Ca3SeS2 [#164], lithium substituting for calcium, Wyckoff 2d, x = 1/3, y = 2/3, z = 0.33
functional: r2SCAN with HSE06 band edges
remark: further charges may be stable
E_rel (e⁻ capture at q = 0): 0.45 eV
mean phonon energy Eph for capture of an electron by the 0 charge state: 30 meV
lower limit of the Huang-Rhys parameter for electron capture at q = 0: 15.2
classical energy barrier to non-radiative electron capture by the defect in charge state 0: 2.30 eV
emission maximum assuming radiative electron capture by a center of charge 0: 2.03 eV
FWHM at room temperature of the luminescence from electron capture by a centre of charge 0: 0.38 eV

Y2FePdC [#123]
functional: r2SCAN+SOC
orbital moment per Fe atom (M ∥ c): 0.048 μB
orbital contribution to the Fe magnetic moment with spins oriented along the a axis: 0.025 μB

CrPd6Cu [P4/mmm]
functional: r2SCAN+SOC
orbital moment per Cr atom (M ∥ c): 0.015 μB
orbital contribution to the Cr magnetic moment with spins oriented along the a axis: 0.028 μB

PdCu3N [Pm-3m], electrons
functional: HSE06+SOC
thermoelectric power at 900 K and a carrier density of 1e+18 cm⁻³: -18 uV/K
thermoelectric power at 900 K and a carrier density of 1e+19 cm⁻³: -21 uV/K
thermoelectric power at 900 K and a carrier density of 1e+20 cm⁻³: -46 uV/K
thermoelectric power at 900 K and a carrier density of 1e+21 cm⁻³: -78 uV/K

MnHf3N4 [#139]
functional: r2SCAN+SOC
m_orb(Mn) for M ∥ [110]: 0.007 μB
m_orb(Mn) for M ∥ [1 −1 0]: 0.007 μB

ordered Ga0.25Al0.75Sb [#215], aluminum self-interstitial, optimal growth conditions for forming the defect
functional: r2SCAN+rVV10 with HSE06 band edges
remark: further charges may be stable
formation energy at the VBM for charge state +1: 0.95 eV
formation energy at the VBM for charge state 0: 2.06 eV

Cu2CdGeTe4 [I-42m], neutral Ge vacancy, Ge-rich
functional: r2SCAN+rVV10
remark: ends as Cu on Ge's site, 4.3 Å from a vacancy of Cu
ΔM_tot: 0.0 μB

CdAl4P4Se [#160]
functional: r²SCAN
maximum phonon gap: 14 1/cm

La2Ag3AuGa4 [#115], 197Au Mössbauer resonance
functional: r²SCAN
ΔEQ(Au): -0.55 mm/s
EFG Vzz (Au): -5.18 ×10²¹ V/m²
electric field gradient asymmetry η at the gold nucleus: 0.00

Bi3(Se2O5)(SeO3)3F [P21]
functional: r²SCAN
electron–LO-phonon coupling constant αe: 5.20
electron-polaron binding energy Eb: 266 meV

VNiGe [#62]
functional: r2SCAN+SOC
orbital contribution to the V magnetic moment with spins oriented along the a axis: -0.013 μB

CaBi2Ta2O9 (calcium bismuth tantalate) [#36], manganese substituting for tantalum, optimal growth conditions for forming the defect
functional: r2SCAN with HSE06 band edges
remark: further charges may be stable
formation energy at the VBM for charge state +1: 0.98 eV

F-43m BAs(110) on I4mm Pb2ZrTiO6(100) [perovskite (110)]
functional: r2SCAN+rVV10 with HSE06 band edges
remark: this method missed its lab check
electron barrier from the substrate into the film: 0.60 eV

Ga2SnSe4 [Cccm]
functional: HSE06+SOC
σa/τ (undoped, 900 K): 2.6e-05 ×10¹⁸ per Ω m s
intrinsic b-axis conductivity normalised by the relaxation time τ at 900 K: 3.2e-05 ×10¹⁸ per Ω m s
intrinsic c-axis conductivity normalised by the relaxation time τ at 900 K: 7.8e-05 ×10¹⁸ per Ω m s

Nb2Co7 [#69]
functional: r²SCAN
root-mean-square displacement of niobium atoms along a at 298 K: 0.073 angstrom
u_rms(Nb) along b at 298 K: 0.074 angstrom
298 K rms displacement ⟨u_c²⟩^(1/2) of niobium atoms: 0.071 angstrom
root-mean-square displacement of cobalt atoms along a at 298 K: 0.076 angstrom
u_rms(Co) along b at 298 K: 0.068 angstrom
298 K rms displacement ⟨u_c²⟩^(1/2) of cobalt atoms: 0.075 angstrom

Cr2Co3Ir3 [#187], 193Ir Mössbauer resonance
functional: r²SCAN
ΔEQ(Ir): -1.67 mm/s
EFG Vzz (Ir): -10.8 ×10²¹ V/m²
electric field gradient asymmetry η at the iridium nucleus: 0.07